{"compound": "displacement of 3 H2O from aqueous [Y(H2O)8]³⁺ by one C3H2O4²⁻ ion to form [Y(C3H2O4)(H2O)5]⁺", "system": "ligand, in any protonation state: malonate", "method": "DLPNO-CCSD(T)/CBS//B3LYP-D4 plus ωB97M-V/SMD solvation with no outer waters", "remark": "the same calculation in ωB97M-V/SMD missed its lab check; the method's mean absolute error on like measurements is 9.5 log units", "log₁₀ K_bind (25 °C)": 17.3}
{"compound": "reaction Ir(hfac)* + H* → Ir* + Hhfac* on Ir(211)", "system": "Hhfac: hexafluoroacetylacetone (enol), hfac: hexafluoroacetylacetonate", "method": "harmonic transition-state theory on r2SCAN+rVV10//rev-vdW-DF2", "remark": "the same calculation in rev-vdW-DF2 missed its lab check on barriers; the saddle is only one stage's, and another may be higher; DFT didn't follow the whole path", "log10 k_fwd (s⁻¹ per site, unit coverages) at 200 °C": -8.9, "log10 k_fwd (s⁻¹ per site, unit coverages) at 300 °C": -5.0, "log10 k_fwd (s⁻¹ per site, unit coverages) at 400 °C": -2.3, "log10 of the reverse reaction rate per site in s⁻¹ at unit coverages and 300 °C": 0.6}